Sr2CaPt9 in R-3m, rhombohedral by DFT-r2SCAN => reflectance (λ = 450 nm) 55 %, reflectance (λ = 550 nm) 61 %, reflectance (λ = 633 nm) 63 %, reflectance (λ = 650 nm) 64 %
YTiSn in P4/nmm, tetragonal by DFT-r2SCAN => reflectance (λ = 450 nm) 46 %, reflectance (λ = 550 nm) 50 %, reflectance (λ = 633 nm) 48 %, reflectance (λ = 650 nm) 48 %
Fe5Rh in Cmmm, orthorhombic by DFT-r2SCAN => reflectance (λ = 450 nm) 51 %, reflectance (λ = 550 nm) 56 %, reflectance (λ = 633 nm) 59 %, reflectance (λ = 650 nm) 59 %
NiRhPt2 in P4/mmm by DFT-r2SCAN => reflectance (λ = 450 nm) 73 %, reflectance (λ = 550 nm) 74 %, reflectance (λ = 633 nm) 77 %, reflectance (λ = 650 nm) 77 %
Mg4ZnGa2 in Cmcm, orthorhombic by DFT-r2SCAN => reflectance (λ = 450 nm) 79 %, reflectance (λ = 550 nm) 80 %, reflectance (λ = 633 nm) 78 %, reflectance (λ = 650 nm) 77 %
V2Rh3Ir3 in Pm, monoclinic by DFT-r2SCAN => reflectance (λ = 450 nm) 72 %, reflectance (λ = 550 nm) 70 %, reflectance (λ = 633 nm) 68 %, reflectance (λ = 650 nm) 68 %
V5Mo4Ni in P4/mmm, tetragonal by DFT-r2SCAN => reflectance (λ = 450 nm) 57 %, reflectance (λ = 550 nm) 58 %, reflectance (λ = 633 nm) 62 %, reflectance (λ = 650 nm) 62 %
Ba2NiZn4 in I4/mmm, tetragonal by DFT-r2SCAN => reflectance (λ = 450 nm) 48 %, reflectance (λ = 550 nm) 40 %, reflectance (λ = 633 nm) 42 %, reflectance (λ = 650 nm) 42 %
TbS2 in P4/nmm, tetragonal by DFT-r2SCAN => reflectance (λ = 450 nm) 13 %, reflectance (λ = 550 nm) 40 %, reflectance (λ = 633 nm) 59 %, reflectance (λ = 650 nm) 61 %
Ca3LaSe4 in I4/mmm by r²SCAN+rVV10 => reflectance (λ = 450 nm) 15 %, reflectance (λ = 550 nm) 9 %, reflectance (λ = 633 nm) 8 %, reflectance (λ = 650 nm) 8 %
CaLuNi2Al4 in Amm2 by DFT-r2SCAN => reflectance (λ = 450 nm) 54 %, reflectance (λ = 550 nm) 51 %, reflectance (λ = 633 nm) 51 %, reflectance (λ = 650 nm) 52 %
PaCuSi in P63/mmc, hexagonal by DFT-r2SCAN => reflectance (λ = 450 nm) 49 %, reflectance (λ = 550 nm) 52 %, reflectance (λ = 633 nm) 54 %, reflectance (λ = 650 nm) 55 %